Calculations on Si substituting for Ge in Hf3GeO8 (I-42m) (1 in 4) with HSE06 hybrid DFT yield a substitutional energy of -3.10 eV.
Calculations on P substituting for O (site 1 of 4) in Sr2GeO4 (P21/c) (1 in 16) with MACE-MPA-0 (machine-learned potential) yield a substitutional energy of 5.46 eV.